compound & method & remark & result \\
\hline
amorphous P5Se82Te13 & r2SCAN+rVV10 & a learned potential made the glass & mass density (ρ) 4.383 g/cm³; elastic modulus 12.5 GPa; mean coordination number 2.09; mean nearest-neighbour bond distance 2.413 Å; ΔE$_{form}$ 0.0864 eV atom⁻¹ \\
amorphous ZrTiBiO$_x$ (Zr:Ti:Bi = 50:45:5) & r2SCAN & a learned potential made the glass & static relative permittivity 28.2 \\
amorphous GeAsSe (atomic ratio Ge:As:Se = 20:30:50) & r2SCAN+rVV10 & a learned potential made the glass & mass density (ρ) 4.369 g/cm³; elastic modulus 18.9 GPa; mean coordination number 2.69; mean nearest-neighbour bond distance 2.421 Å; ΔE$_{form}$ -0.0875 eV atom⁻¹ \\
amorphous Si$_{0.114}$C$_{0.83}$N$_{0.057}$:H (12 at.% H, 2.919 g/cm3) & r2SCAN+rVV10 & a learned potential made the glass & elastic modulus 425 GPa; mean coordination number 3.66; mean nearest-neighbour bond distance 1.592 Å; ΔE$_{form}$ 0.380 eV atom⁻¹; hydrostatic pressure P 14 GPa \\
amorphous ZnWGeO$_x$ (Zn:W:Ge = 66:20:14) & r2SCAN with HSE06's shift & a learned potential made the glass & n(633 nm) 1.952 \\
amorphous In–Ge–Se (16 at.% In, 32 at.% Ge and 52 at.% Se) & r2SCAN with HSE06's shift & a learned potential made the glass; this method failed a lab check: Tauc gap, between like materials & computed optical gap E$_{opt}$ from Tauc extrapolation 0.969 eV \\
Ta–Mo–Si–B glass (50 at.% Ta, 13 at.% Mo, 17 at.% Si and 20 at.% B) & r2SCAN & a learned potential made the glass & mass density (ρ) 12.37 g/cm³; mean coordination number 11.5; mean nearest-neighbour bond distance 2.754 Å; ΔE$_{form}$ -0.226 eV atom⁻¹ \\
amorphous Si$_{0.383}$C$_{0.367}$N$_{0.25}$:H (40 at.% H, 2.489 g/cm3) & r2SCAN+rVV10 & a learned potential made the glass & elastic modulus 173 GPa; mean coordination number 3.75; mean nearest-neighbour bond distance 1.778 Å; ΔE$_{form}$ -0.243 eV atom⁻¹; hydrostatic pressure P 11 GPa \\
amorphous B42Si33Li25 oxide & r2SCAN & a learned potential made the glass & static relative permittivity 4.98 \\
amorphous Si50B45Al5 oxide & r2SCAN+rVV10 & a learned potential made the glass & mass density (ρ) 2.112 g/cm³; elastic modulus 49.1 GPa; mean cation coordination number 3.56; mean nearest-neighbour bond distance 1.530 Å; ΔE$_{form}$ -2.79 eV atom⁻¹ \\
Zr–Nb–Al–B glass (53 at.% Zr, 14 at.% Nb, 8 at.% Al and 25 at.% B) & r2SCAN & a learned potential made the glass & mass density (ρ) 6.205 g/cm³; mean coordination number 11.5; mean nearest-neighbour bond distance 2.908 Å; ΔE$_{form}$ -0.195 eV atom⁻¹ \\
amorphous Ge–As–Te–Se (23 at.% Ge, 29 at.% As, 9 at.% Te and 39 at.% Se) & r2SCAN & a learned potential made the glass & static relative permittivity 13.2 \\
amorphous Ga–Ge–Te–S (12 at.% Ga, 20 at.% Ge, 30 at.% Te and 38 at.% S) & r2SCAN & a learned potential made the glass & static relative permittivity 13.9 \\
Ni–Au–B glass (61 at.% Ni, 22 at.% Au and 17 at.% B) & r2SCAN & a learned potential made the glass & mass density (ρ) 11.61 g/cm³; mean coordination number 11.5; mean nearest-neighbour bond distance 2.482 Å; ΔE$_{form}$ 0.0202 eV atom⁻¹ \\
amorphous As10Se60S30 & r2SCAN with HSE06's shift & a learned potential made the glass & n(1550 nm) 2.501 \\
amorphous ZnWGeMgO$_x$ (Zn:W:Ge:Mg = 50:20:15:15) & r2SCAN & a learned potential made the glass & static relative permittivity 12.8 \\
Fe–Ta–B–C glass (61 at.% Fe, 15 at.% Ta, 17 at.% B and 7 at.% C) & r2SCAN & a learned potential made the glass & mass density (ρ) 9.512 g/cm³; mean coordination number 12.0; mean nearest-neighbour bond distance 2.522 Å; ΔE$_{form}$ 0.0418 eV atom⁻¹ \\
amorphous B$_{0.742}$N$_{0.258}$:H (38 at.% H, 1.966 g/cm3) & r2SCAN+rVV10 & a learned potential made the glass & elastic modulus 163 GPa \\
amorphous Si–As–Te (37 at.% Si, 6 at.% As and 57 at.% Te) & r2SCAN with HSE06's shift & a learned potential made the glass & n(1550 nm) 3.072 \\
amorphous Sb40Se48Te12 & r2SCAN with HSE06's shift & a learned potential made the glass & n(1550 nm) 3.587 \\
amorphous Ge–Te–Se–S (20 at.% Ge, 30 at.% Te, 25 at.% Se and 25 at.% S) & r2SCAN+rVV10 & a learned potential made the glass & mass density (ρ) 4.204 g/cm³; elastic modulus 15.7 GPa; mean coordination number 2.45; mean nearest-neighbour bond distance 2.431 Å; ΔE$_{form}$ -0.106 eV atom⁻¹ \\
amorphous La75Zr20Hf5 oxide & r2SCAN+rVV10 & a learned potential made the glass & mass density (ρ) 6.317 g/cm³; elastic modulus 95.8 GPa; mean cation coordination number 6.58; mean nearest-neighbour bond distance 2.387 Å; ΔE$_{form}$ -3.72 eV atom⁻¹ \\
amorphous Ge–Si–Te (16 at.% Ge, 17 at.% Si and 67 at.% Te) & r2SCAN with HSE06's shift & a learned potential made the glass & n(1550 nm) 3.582 \\
amorphous aluminum boron oxide (B/(Al+B) = 0.31) & r2SCAN+rVV10 & a learned potential made the glass & mass density (ρ) 2.862 g/cm³; elastic modulus 124 GPa; mean cation coordination number 4.20; mean nearest-neighbour bond distance 1.719 Å; ΔE$_{form}$ -3.00 eV atom⁻¹ \\
amorphous LaBaZrO$_x$ (La:Ba:Zr = 50:25:25) & r2SCAN with HSE06's shift & a learned potential made the glass & computed optical gap E$_{opt}$ from Tauc extrapolation 4.98 eV; n(633 nm) 2.033 \\
amorphous In-Zn-Ga-O (cation ratio In:Zn:Ga = 69:17:14) & r2SCAN & a learned potential made the glass & static relative permittivity 14.6 \\
amorphous Hf-Sc-Al-O-N (cation ratio Hf:Sc:Al = 50:35:15, N/(N+O) = 0.5) & r2SCAN+rVV10 & a learned potential made the glass & mass density (ρ) 7.099 g/cm³; elastic modulus 155 GPa; mean cation coordination number 5.37; mean nearest-neighbour bond distance 2.100 Å; ΔE$_{form}$ -2.65 eV atom⁻¹ \\
amorphous Ge–Te–Se (25 at.% Ge, 45 at.% Te and 30 at.% Se) & r2SCAN & a learned potential made the glass & static relative permittivity 16.5 \\
amorphous Sb43Ge7S42Se8 & r2SCAN with HSE06's shift & a learned potential made the glass; this method failed a lab check: Tauc gap, between like materials & computed optical gap E$_{opt}$ from Tauc extrapolation 1.17 eV \\
amorphous Zn59Si21W20 oxide & r2SCAN with HSE06's shift & a learned potential made the glass & computed optical gap E$_{opt}$ from Tauc extrapolation 3.98 eV; n(633 nm) 1.869 \\
amorphous Sb–P–Te–S (60 at.% Sb, 10 at.% P, 9 at.% Te and 21 at.% S) & r2SCAN+rVV10 & a learned potential made the glass & mass density (ρ) 5.295 g/cm³; elastic modulus 27.7 GPa; mean coordination number 2.84; mean nearest-neighbour bond distance 2.713 Å; ΔE$_{form}$ 0.0224 eV atom⁻¹ \\
amorphous SiLaO$_x$ (Si:La = 56:44) & HSE06 & a learned potential made the glass & computed E$_g$ (with band tails) 5.75 eV \\